Calculated properties

ωB97M-V//ωB97X-D3(BJ) run on gaseous As(SiMe3)Cl2, name: dichloro(trimethylsilyl)arsine finished: As 4p share of the orbital emptied by vertical ionization = 46 %, Cl 3p share of the orbital emptied by vertical ionization = 26 %, Si 3p share of the orbital emptied by vertical ionization = 11 %, C 2p share of the orbital emptied by vertical ionization = 7 %, As 4s share of the orbital emptied by vertical ionization = 4 %, root-mean-square radius of the orbital emptied by vertical ionization = 2.1 Å
ωB97M-V//ωB97X-D3(BJ) run on gaseous As(OH), name: hydroxoarsenic finished: As 4p share of the orbital emptied by vertical ionization = 83 %, O 2p share of the orbital emptied by vertical ionization = 15 %, root-mean-square radius of the orbital emptied by vertical ionization = 1.5 Å